Calculated properties

Within r2SCAN+rVV10, a surface Al atom (bonded to 6 Ru and 3 Al, and to S of the adsorbate; level with the adsorbate-free surface's top heavy atom) beside reacted H2S (split into S (on Al and Ru) and 2 × H (on Ru)) on bare RuAl(110) (coverage 1.00 per nm²) (remark: other products may be lower) is found to have a shortest bond length Al-Ru of 2.53 Å, a longest bond length Al-Ru of 2.69 Å, a shortest bond length Al-Al of 2.89 Å, a longest bond length Al-Al of 3.00 Å and a bond length Al-S (to the adsorbate) of 2.37 Å.